Simulation summary

I41/amd Sn(110) on Cmcm YGe(010) by r2SCAN+rVV10 => work of separation 1.65 J/m², shortest distance across 3.11 Å, contact potential 1.93 eV
tetragonal CuGaS₂(110) with a cubic MnS(100) overlayer by r2SCAN+rVV10 => work of separation 0.690 J/m², shortest distance across 2.39 Å, interface dipole -1.11 eV
TiAl(101) on KCl(001) (rock salt structure) by r2SCAN+rVV10 (remark: this method failed a lab check: a work of adhesion's change between two substrates) => work of separation 0.310 J/m², work of adhesion (at most twice the metal's surface energy) 0.313 J/m², contact angle 148 degrees
P4/mcc TaTe4(100) on Fm-3m Au(110) by r2SCAN+rVV10 => work of separation 1.04 J/m², shortest distance across 2.62 Å, contact potential -0.462 eV